Calculated properties

At the transition-state theory on r²SCAN+rVV10 level, the reaction O-H* + Ru(EtCp)2 → O-Ru(EtCp)* + EtCpH (Ru(EtCp)2 = bis(ethylcyclopentadienyl)ruthenium) at a full inhibitor layer of butyltrihydroxysilane (bound by Si(nBu)(OH)3 + H* → SiC4H11O2* + H2O; 2.8 per nm²), less one molecule per cell, on a-SiO₂ (4.1 OH/nm²) (1.45 nm² supercell, gas pressure 10 Pa) (remark: not checked against measurements; an unconfirmed saddle; one patch of a glass that a learned potential made; the slab has a lower form; with estimated vibrations) shows a Arrhenius activation energy of the reaction from the adsorbed state (250 °C) of 2.12 eV, a log10 of the prefactor of the reaction from the adsorbed state in s⁻¹ (250 °C) of 11.1, a log10 of the rate constant of the reaction from the adsorbed state in s⁻¹ (250 °C) of -9.4, a log10 of the reverse rate constant in s⁻¹ (250 °C) of 5.4 and a log10 of the reaction probability per collision (250 °C) of -18.7.